Simulation summary

When a single chlorine atom on the (211) face of tungsten is calculated with PBEsol, the shortest distance to an W atom at the most stable adsorption site is 2.44 Å, the vertical distance above the outermost atom of the clean surface, at the minimum-energy site is 2.07 Å, the Bader partial charge at the energetically preferred site is -0.58 e and the adatom spin moment magnitude (Hirshfeld) at the preferred adsorption site is 0.00 Bohr magnetons.